orthorhombic NiPtFeMn (Pmmm) (-3% axial strain in the [001] direction) was studied in GGA-PBEsol, where its N(E) within ~0.4 eV of EF equals 0.925 states/eV per atom, its largest atomic spin magnetic moment equals 3.094 μ_B, its E_strained − E_unstrained equals 7.079 meV atom⁻¹ and its σ_uniaxial (tensile > 0) equals -5.788 GPa.
monoclinic Sn6SiC5 (Cm) (external pressure of 2 GPa) was studied in LDA, where its N(E) within ~0.4 eV of EF equals 0.269 states/eV per atom.
hexagonal Pb3C2Ge (P63mc) was studied in r2SCAN+D3(BJ), where its N(E) within ~0.4 eV of EF equals 0.256 states/eV per atom.
Within LDA, trigonal NbHfSi2C4 (P3m1) (+1.5% axial strain in the [0001] direction) is found to have a N(E) within ~0.4 eV of EF of 0.269 states/eV per atom.
trigonal Ti4S5Se3 (P3m1) (P3m1 ordering, 15% unlike pairs) was studied in LDA, where its N(E) within ~0.4 eV of EF equals 0.446 states/eV per atom.
TiMo2WTe8 (Pmm2) (+3% biaxial strain in the (010) plane, other dimensions held) was studied in rev-vdW-DF2, where its N(E) within ~0.4 eV of EF equals 0.406 states/eV per atom, its E_strained − E_unstrained equals 18.96 meV atom⁻¹ and its direction-averaged in-plane stress σip (positive for tension) equals 3.844 GPa.
hexagonal Ge3As4 (P63/m) was studied in PBE+D3(BJ), where its N(E) within ~0.4 eV of EF equals 0.288 states/eV per atom.
Cr2MnSb3 (P-3m1) (+0.5% biaxial strain in the (0001) plane) was studied in GGA-PBEsol, where its N(E) within ~0.4 eV of EF equals 0.632 states/eV per atom, its spin polarization around the Fermi energy equals 8.18 %, its largest atomic spin magnetic moment equals 2.799 μ_B, its E_strained − E_unstrained equals 0.471 meV atom⁻¹ and its direction-averaged in-plane stress σip (positive for tension) equals 0.836 GPa.
Within GGA-PBEsol, SiWO5 (Pmma) (remark: doubtful) is found to have a N(E) within ~0.4 eV of EF of 0.155 states/eV per atom.
hexagonal AlV4N3 (P63/mmc) was studied in GGA-PBEsol, where its N(E) within ~0.4 eV of EF equals 0.723 states/eV per atom.
orthorhombic Al4VNbSc2Sb4 (C222) (biaxial ε∥ = -1.6%, (010) plane) was studied in GGA-PBE, where its N(E) within ~0.4 eV of EF equals 0.539 states/eV per atom.
WS2 (Fd-3m) (on the lattice of SnS2) was studied in r²SCAN (remark: doubtful), where its N(E) within ~0.4 eV of EF equals 1.097 states/eV per atom.
Within GGA-PBE, monoclinic Cr3WO8 (Pm) (ε_biax = -1.5% in the (001) plane, all other strains zero) is found to have a N(E) within ~0.4 eV of EF of 0.328 states/eV per atom, a spin polarization around the Fermi energy of 78.82 %, a largest atomic spin magnetic moment of 2.105 μ_B, an E_strained − E_unstrained of 4.554 meV atom⁻¹ and a direction-averaged in-plane stress σip (positive for tension) of -4.501 GPa.
Within GGA-PBE, triclinic PbMo6Se4S4 (P-1) (remark: doubtful: the average over energy may be far from the value at the Fermi level itself, and can even change the other way) is found to have a N(E) within ~0.4 eV of EF of 0.464 states/eV per atom.
Within GGA-PBE, orthorhombic Ni4Pt4CoFe3 (Pmm2) is found to have a N(E) within ~0.4 eV of EF of 0.928 states/eV per atom, a spin polarization around the Fermi energy of -52.78 % and a largest atomic spin magnetic moment of 3.078 μ_B.
orthorhombic NiCo5Fe6 (Pmmm) was studied in rSCAN, where its N(E) within ~0.4 eV of EF equals 0.629 states/eV per atom, its spin polarization around the Fermi energy equals -58.05 % and its largest atomic spin magnetic moment equals 2.981 μ_B.
Ti3W3C5 (Cm) (+1.6% biaxial strain in the (001) plane) was studied in optB88-vdW, where its N(E) within ~0.4 eV of EF equals 0.374 states/eV per atom.
trigonal W3Ti2HfN6 (P3m1) was studied in LAK, where its N(E) within ~0.4 eV of EF equals 0.353 states/eV per atom.
Within GGA-PBE, InSb4AlN6 (P3m1) is found to have a N(E) within ~0.4 eV of EF of 0.335 states/eV per atom.
Within LDA, trigonal TaWTe4 (P-3m1) is found to have a N(E) within ~0.4 eV of EF of 0.438 states/eV per atom.
W3ReS8 (Pmm2) (-2.4% uniaxial strain along [001]) was studied in r2SCAN+D3(BJ)-ATM, where its N(E) within ~0.4 eV of EF equals 0.220 states/eV per atom, its E_strained − E_unstrained equals 6.649 meV atom⁻¹ and its σ_uniaxial (tensile > 0) equals -4.972 GPa.
Within GGA-PBE, TiCoSi (Pnma) is found to have a N(E) within ~0.4 eV of EF of 0.794 states/eV per atom.
Within GGA-PBEsol, monoclinic Ta5ZrN6 (C2/m) is found to have a N(E) within ~0.4 eV of EF of 0.401 states/eV per atom.
monoclinic NbW3Si8 (C2/m) was studied in GGA-PBE, where its N(E) within ~0.4 eV of EF equals 0.222 states/eV per atom.